DFT results

formula & space group & system & theory & N(E) within ~0.4 eV of E$_F$ [states/eV per atom] \\
\hline
ZnSnBi$_2$ & #122 & lead at the tin position (Pb$_{\mathrm{Sn}}$), on 1 of 8 sublattice sites & r2SCAN+rVV10 & 0.122 \\